Computed values

When the Ni-Sn-Bi compound Ni3Sn2Bi2 (space group C2/m) (+0.75% biaxial strain in the (001) plane) is calculated with PET-OMat-S (machine-learned potential), the strain energy is 0.775 meV/atom and the mean in-plane stress (negative in compression) is 0.822 GPa.
We ran r2SCAN+D4 on zinc-blende InAs (+1% biaxial strain in the (001) plane) and found that its strain energy is 1.288 meV/atom and its mean in-plane stress (negative in compression) is 0.748 GPa.
We ran WC on GeSiS4 (space group I-4) (+2.4% uniaxial strain along [110]) and found that its strain energy is 0.716 meV/atom and its stress along the uniaxial loading direction (positive for tension) is 0.425 GPa.
We ran PET-OMAD-S (machine-learned potential) on Ti4CN3 (space group P4/mmm) (-2% uniaxial strain along [001]) and found that its strain energy is 6.700 meV/atom and its stress along the uniaxial loading direction (positive for tension) is -11.90 GPa.
We ran DFT (PBEsol) on PdSeS (space group P21/c) (-1.6% biaxial strain in the (010) plane) and found that its strain energy is 5.135 meV/atom and its mean in-plane stress (negative in compression) is -2.476 GPa.
We ran PET-OMat-S+D3(BJ) (machine-learned potential) on mercury zinc telluride (HgZnTe2) (space group P-4m2) (-0.75% uniaxial strain along [110]) and found that its strain energy is 0.114 meV/atom and its stress along the uniaxial loading direction (positive for tension) is -0.178 GPa.
When ScSnSe2I (space group I-4m2) (+3% uniaxial strain along [001]) is calculated with DFT (PBE), the strain energy is 5.048 meV/atom and the stress along the uniaxial loading direction (positive for tension) is 1.614 GPa.
When the Au-Cu compound Au3Cu4 (space group Imm2) (+2% biaxial strain in the (001) plane, other dimensions held) is calculated with EAM (force field) (remark: doubtful: it relaxed to a cell whose proportions differ from the given one's by over 8%), the strain energy is 13.55 meV/atom and the mean in-plane stress (negative in compression) is 7.520 GPa.
We ran PET-MAD-S 1.6 (machine-learned potential) on tantalum titanium vanadium carbide (Ta3Ti2V2C7) (space group R-3m) (+0.75% biaxial strain in the (11-20) plane) and found that its strain energy is 1.696 meV/atom and its mean in-plane stress (negative in compression) is 3.497 GPa.
When W4S5Se3 (space group Cm) (+2% biaxial strain in the (100) plane) is calculated with PBE+D3(BJ), the strain energy is 11.77 meV/atom and the mean in-plane stress (negative in compression) is 5.096 GPa.
We ran PET-MAD-S 1.6 (machine-learned potential) on indium telluride (In7Te10) (space group R32) (+1.2% biaxial strain in the (11-20) plane) and found that its strain energy is 1.215 meV/atom and its mean in-plane stress (negative in compression) is 0.427 GPa.
When cadmium zinc sulfide (CdZnS2) (space group P-4m2) (-1.5% biaxial strain in the (001) plane) is calculated with Stillinger-Weber (force field), the strain energy is 4.000 meV/atom and the mean in-plane stress (negative in compression) is -1.932 GPa.
We ran PET-OMat-S (machine-learned potential) on CoNi3Si8 (space group Pmmm) (+1.5% biaxial strain in the (001) plane) and found that its strain energy is 3.730 meV/atom and its mean in-plane stress (negative in compression) is 3.028 GPa.
When a freestanding sheet of thallium iodide (TlI) (+1.5% biaxial strain in its plane) is calculated with DFT (PBEsol), the strain energy is 2.288 meV/atom and the average in-plane stress (tensile positive) is 0.452 N/m.
We ran DFT (PBEsol) on bismuth scandium oxide (BiScO3) (space group R3c) (-1.5% biaxial strain in the (0001) plane) and found that its strain energy is 5.492 meV/atom and its mean in-plane stress (negative in compression) is -4.412 GPa.
We ran CHGNet 0.3.0+D3(BJ) (machine-learned potential) on MgZn5O6 (space group P3m1) (-2% biaxial strain in the (0001) plane) and found that its strain energy is 5.344 meV/atom and its mean in-plane stress (negative in compression) is -3.609 GPa.
We ran DFT (PBEsol) on FeSi-type RuSi (-2.25% biaxial strain in the (001) plane, other dimensions held) and found that its strain energy is 23.18 meV/atom and its mean in-plane stress (negative in compression) is -13.43 GPa.
When Ba3Ti2SnO9 (space group P4/mmm) (+2.4% biaxial strain in the (100) plane) is calculated with SevenNet-l3i5 (machine-learned potential), the strain energy is 13.69 meV/atom and the mean in-plane stress (negative in compression) is 6.416 GPa.
We ran GFN1-xTB (tight binding) on fcc Sn (+2.4% uniaxial strain along [111], other dimensions held) and found that its strain energy is 12.86 meV/atom and its stress along the uniaxial loading direction (positive for tension) is 8.179 GPa.
We ran DFT (PBE) on CuPt-ordered In2PAs (space group R3m) (+1.5% biaxial strain in the (0001) plane) and found that its strain energy is 3.922 meV/atom and its mean in-plane stress (negative in compression) is 1.650 GPa.
We ran SevenNet-l3i5 (machine-learned potential) on a freestanding sheet of GeBiSbTe4 (+2.4% biaxial strain in its plane) and found that its strain energy is 6.283 meV/atom and its average in-plane stress (tensile positive) is 1.741 N/m.
When Co4GeSi3 (space group R3) (+1% biaxial strain in the (0001) plane) is calculated with DFT (PBEsol), the strain energy is 2.741 meV/atom and the mean in-plane stress (negative in compression) is 4.018 GPa.
When the Co-Pd compound Co2Pd (space group Immm) (-1.5% biaxial strain in the (001) plane) is calculated with DFT (PBEsol) (remark: doubtful), the strain energy is 6.336 meV/atom.
When Li2PbMgP2O8 (space group P-3) (+1.6% uniaxial strain along [11-20], other dimensions held) is calculated with DFT (PBE), the strain energy is 1.347 meV/atom and the stress along the uniaxial loading direction (positive for tension) is 2.468 GPa.
We ran DFT (PBE) on a freestanding sheet of SnSTe (+0.5% biaxial strain in its plane) and found that its strain energy is 0.323 meV/atom and its average in-plane stress (tensile positive) is 0.627 N/m.
When wurtzite AlN (space group P63mc) (+1% uniaxial strain along [0001]) is calculated with SevenNet-l3i5+D3(BJ) (machine-learned potential), the strain energy is 0.996 meV/atom and the stress along the uniaxial loading direction (positive for tension) is 3.084 GPa.
We ran PET-OMAD-S (machine-learned potential) on titanium tin sulfide (TiSnS4) (space group I-4) (+3% uniaxial strain along [001], other dimensions held) and found that its strain energy is 2.274 meV/atom and its stress along the uniaxial loading direction (positive for tension) is 0.947 GPa.
We ran CHGNet 0.3.0 (machine-learned potential) on hafnium titanium vanadium oxide (HfTi2VO8) (space group Pmmm) (-3% uniaxial strain along [001]) and found that its strain energy is 10.86 meV/atom and its stress along the uniaxial loading direction (positive for tension) is -10.60 GPa.
When the Ti-V-Co compound TiVCo2 (space group Pmm2) (+2.4% biaxial strain in the (001) plane, other dimensions held) is calculated with DFT (PBE) (remark: doubtful), the strain energy is 18.53 meV/atom.
When Ag2NiSn (space group P4/nmm) (+2% biaxial strain in the (110) plane) is calculated with PET-MAD-S 1.6 (machine-learned potential), the strain energy is 3.007 meV/atom and the mean in-plane stress (negative in compression) is 1.521 GPa.
When the Al-Cu compound AlCu (space group P-6m2) (+0.8% biaxial strain in the (0001) plane) is calculated with EAM (force field) (remark: doubtful: it relaxed to a cell whose proportions differ from the given one's by over 8%), the strain energy is 0.865 meV/atom and the mean in-plane stress (negative in compression) is 1.207 GPa.
When PbSiCl6 (space group P312) (+2.25% shear strain between [11-20] and [0001]) is calculated with MACE-MPA-0+D3(BJ) (machine-learned potential), the strain energy is 0.046 meV/atom and the τ is 0.020 GPa.